Computed values

[rev-vdW-DF2] reaction CoCl2* + H* → CoCl* + HCl* on the Co/Si-terminated CoSi(100) surface (remark: this method missed its lab check): transition-state energy relative to the separately adsorbed reactants = 1.62 eV